Calculated properties

[PET-OMat-S (machine-learned potential)] SiSn (Imm2), (100) surface, 8.4 Å film, hydrogen-capped: surface energy relative to the bulk and H2 molecules = 0.124 J/m²
[PET-OMAD-S (machine-learned potential)] Hf2Ta2NbC5 (R-3m): formation energy = -0.84 eV/atom
[r²SCAN] GaAlP2 (P3m1), Hg(Al) (site 2 of 3), site fraction 1/9: lattice constant a = 3.878 Å, lattice constant c = 18.99 Å, mean distance from the doped site to its 4 nearest neighbours = 2.517 Å, change in volume per atom = 1.003 %
[r²SCAN] WPt3 (I4/mmm), (100) surface, 7.8 Å film: surface energy = 2.42 J/m2